Within r²SCAN, ZnScNb2N5 (Cm) is found to have a ΔE$_f$ of -1.11 eV atom⁻¹. Within r²SCAN, Co7 Nb1 P24 (R$\bar{3}$) is found to have a ΔE$_f$ of -0.41 eV atom⁻¹. Within r2SCANh, CaZrTa2O6 (Pmmm) is found to have a ΔE$_f$ of -3.20 eV atom⁻¹. Ba2Al2Te5 (Aea2) was studied in r²SCAN, where its ΔE$_f$ equals -1.26 eV atom⁻¹. Within r²SCAN, As2 Fe1 Ru1 V2 (P2$_1$/m) (no spin) is found to have a ΔE$_f$ of -0.27 eV atom⁻¹. Within r2SCAN+U, Cu2Cd3O5 (Immm) is found to have a ΔE$_f$ of -1.01 eV atom⁻¹. Within r2SCAN+rVV10, N4 Si1 Sn1 Zn2 (Pc) is found to have a ΔE$_f$ of -0.58 eV atom⁻¹. Cu1 O3 W1 (Cmmm) was studied in r²SCAN, where its ΔE$_f$ equals -1.75 eV atom⁻¹. Within r2SCAN+rVV10, As4 Sn2 Ti1 (P$\bar{3}$m1) is found to have a ΔE$_f$ of -0.17 eV atom⁻¹. Within r²SCAN, N6 Th2 Ti1 W1 (R3) (no spin) is found to have a ΔE$_f$ of -1.55 eV atom⁻¹. Sr2YBiSe5 (P-1) was studied in r²SCAN, where its ΔE$_f$ equals -1.76 eV atom⁻¹. Ag3 Co3 Sb4 (C2/m) was studied in r2SCAN+rVV10, where its ΔE$_f$ equals 0.03 eV atom⁻¹.